Density: theory against experiment

Cs2RbPdF6 (I4/mmm). Calculations give 4.67 g/cm³ with r2SCAN meta-GGA. Experiment gives 4.8 g/cm³ (tetragonal, 298 K, X-ray).

Lu2S3 (R-3c). Calculations give 6.19 g/cm³ with HSE06 hybrid DFT, 6.26 g/cm³ with r2SCAN meta-GGA, 6.408 g/cm³ with DFT (PBEsol), 6.24 g/cm³ with r²SCANh, 6.17 g/cm³ with DFT (PBE), 6.33 g/cm³ with r²SCAN+rVV10 and 6.19 g/cm³ with PBE0. In the lab it is 6.26 g/cm³ (corundum).

L12 NbIr3. Calculations give 19 g/cm³ with DFT (PBEsol), 18.75 g/cm³ with r2SCAN meta-GGA and 18.44 g/cm³ with DFT (PBE). Experiment gives 18.8 g/cm³ (L12).

CaGeO3 (P-1). Calculations give 3.9 g/cm³ with HSE06 hybrid DFT and 3.96 g/cm³ with r2SCAN meta-GGA. Experiment gives 3.75 g/cm³ (wollastonite type).

Bi2(SeO4)(TeO3)2 (C2/c). Calculations give 6.73 g/cm³ with r²SCAN+rVV10 and 6.49 g/cm³ with r2SCAN meta-GGA. Measurements give 6.807 g/cm³ (calculated from unit cell, X-ray).

α-Cu2P2O7 (C2/c). Calculations give 4.15 g/cm³ with r²SCAN+rVV10 and 4.06 g/cm³ with r2SCAN meta-GGA. Experiment gives 4.15 g/cm³.

Na2Al2O(BO3)2 (P-31c). Calculations give 2.53 g/cm³ with r2SCAN meta-GGA, 2.49 g/cm³ with HSE06 hybrid DFT and 2.56 g/cm³ with r²SCAN+rVV10. Measurements give 2.532 g/cm³ (trigonal, powder, calculated from X-ray cell, X-ray Rietveld refinement).

UN (Fm-3m). Calculations give 14.5 g/cm³ with DFT (PBE) and 15.03 g/cm³ with DFT (PBEsol). Measurements give 14.32 g/cm³ (cubic, theoretical density) and 14.3 g/cm³ (cubic).

K2NaGaP2 (Ibam). Calculations give 2.47 g/cm³ with DFT (PBE), 2.54 g/cm³ with r2SCAN meta-GGA, 2.59 g/cm³ with r²SCAN+rVV10, 2.52 g/cm³ with HSE06 hybrid DFT, 2.58 g/cm³ with vdW-DF3-opt2 and 2.56 g/cm³ with rev-vdW-DF2. Measurements give 2.521 g/cm³ (orthorhombic, X-ray density).

Rb2NaRhF6 (Fm-3m). Calculations give 4.37 g/cm³ with HSE06 hybrid DFT, 4.496 g/cm³ with DFT (PBEsol), 4.5 g/cm³ with r2SCAN meta-GGA, 4.21 g/cm³ with DFT (PBE) and 4.6 g/cm³ with r²SCAN+rVV10. Experiment gives 4.42 g/cm³ (elpasolite, powder).

farringtonite-type Co3(PO4)2 (P21/c). Calculations give 3.77 g/cm³ with HSE06 hybrid DFT, 3.8 g/cm³ with r²SCAN+U and 3.86 g/cm³ with r²SCAN+U+rVV10. Experiment gives 3.8 g/cm³ (monoclinic).

CsErZnTe3 (Cmcm). Calculations give 5.7 g/cm³ with r2SCAN meta-GGA, 5.91 g/cm³ with r²SCAN+rVV10, 5.94 g/cm³ with HSEsol, 5.64 g/cm³ with HSE06 hybrid DFT and 6.22 g/cm³ with HSE06+D3. In the lab it is 5.916 g/cm³ (orthorhombic, 153 K, calculated from X-ray cell).